Calculated properties

hybrid DFT (HSE06) run on LiMgPO4 [Pnma] finished: calculated band gap = 7.64 eV
DFT (r2SCAN) run on Fe4Pd [Fmmm] finished: bulk modulus K = 175 GPa
a hydrogen-like model (on r2SCAN's band mass) run on Be2SnGeAs4 [I-4], Li on Be's site (remark: a hydrogen-like estimate) finished: depth of the deepest CTL from the closest band edge = 0.03 eV, dopant acceptor level above the VBM = 0.03 eV
r2SCAN+U run on Li₆Mn₁₅O₃₂ [P-1] finished: volume = 10.2 A^3/atom
DFT (r2SCAN) run on Cu₅Mg [R32], C at an interstitial site (Cᵢ) (remark: sensitive to the k-mesh) finished: E_bind (single C interstitial) = -2.06 eV
hybrid DFT (HSE06) run on Cu24NiSn4W3S32 [I-42m] finished: calculated band gap = 0.00 eV
DFT (r2SCAN) run on ThONH [P21/m] finished: volume = 12.7 A^3/atom
RPBE run on B₂La₃N₃Ni₂ [I4/mmm], (001)-oriented surface finished: hydrogen adsorption energy calculated with the RPBE functional = -0.33 eV, chlorine adsorption energy calculated with the RPBE functional = -2.12 eV, RPBE adsorption energy difference E_ads(H) − E_ads(Cl) = 1.79 eV
r2SCAN+rVV10 run on Bi₃OTe₃ [P6₃/m] finished: elongation of the equilibrium crystal habit = 1, flatness of the crystal's equilibrium form = 1.2, area fraction of the dominant facet family in the Wulff shape = 52 %, weighted surface energy of the Wulff shape = 0.34 J/m^2, formation energy at a particle size of 5 nm = -0.304 eV atom⁻¹, equilibrium morphology sphericity = 0.95
HSE06's gap, shifted by Allen-Heine-Cardona theory (r2SCAN) and a learned potential's expansion (of a structure that only it relaxed) run on KLi2SbS4 [I-42m] finished: band gap at 300 K using r2SCAN phonons = 2.83 eV
r2SCAN+rVV10 run on cubic BaZrO3 [Pm-3m] finished: E_form = -3.67 eV atom⁻¹; vs experiment: formation enthalpy -1779.4 kJ/mol
DFT (r2SCAN) run on NaO₉Sr₂Ta₃ [P-3m1], (11-22)-oriented surface finished: surface energy per unit area = 1.32 J/m^2